DFT results

| Compound | Case | Theory | Remark | Log10 of the uptake rate on TiN(100) over that on SiO2 (150 °C) | Log10 of the uptake rate on TiN(100) over that on SiO2 (250 °C) | Log10 of the uptake rate on TiN(100) over that on SiO2 (350 °C) |
|---|---|---|---|---|---|---|
| bare TiN(100) versus amorphous SiO2 with 4.1 OH per nm² | initial uptake of RuO4 after the inhibitor HCOOH (100 Pa; a full layer wherever it stays), precursor at 10 Pa | transition-state theory on rev-vdW-DF2//r²SCAN+rVV10 (no better than guessing on published processes) | this method missed its lab check on sticking probabilities; first steps on ideal surfaces, not a film's selectivity; one patch of a glass that a learned potential made; the slab has a lower form; this approach missed its lab check on selectivity; uptake on SiO2 is rough | 3.9 | 3.1 | 2.6 |